| compound | space group | method | result |
|---|---|---|---|
| CuGa2O(SeO3)3 | Pmna | r2SCAN | hole mass (along a) 1.5 m_e |
| Ba3SnO5 | I4/mcm | r2SCAN | hole mass (in the ab plane) 0.96 m_e |
| calcium titanium sulfide | Pnma | r2SCAN | hole mass (along b) 0.25 m_e; hole mass (along c) 0.42 m_e; hole mass (along a) 0.55 m_e |
| LiAlPo2 | I-42d | r2SCAN+rVV10 | hole mass (in the ab plane) 0.68 m_e; hole mass (along c) 0.38 m_e |
| RbCu2TaTe4 | Ama2 | r2SCAN+rVV10 | hole mass (along a) 0.49 m_e; hole mass (along c) 0.92 m_e; hole mass (along b) 1.1 m_e |
| Cs2SrCeSe4 | P2/m | r2SCAN+rVV10 | hole mass (at 18° from the normal to the bc plane) 0.80 m_e; hole mass (along b) 1.0 m_e; hole mass (at 18° from c) 1.2 m_e |
| NaAgMgBr4 | Imma | r2SCAN+rVV10 | hole mass (along a) 0.72 m_e; hole mass (along c) 1.9 m_e; hole mass (along b) 6.4 m_e |
| Ti2Rh2BiSb | Pm | r2SCAN | hole mass (along b) 0.81 m_e; hole mass (at 8° from the normal to the bc plane) 0.91 m_e; hole mass (at 8° from c) 1.1 m_e |